{"compound": "Sn2PbS3", "space_group": "P-3m1", "system": "(10-10) surface, 14.5 Å film", "method": "DFT-PBE", "electron affinity (EA) [eV]": 4.06}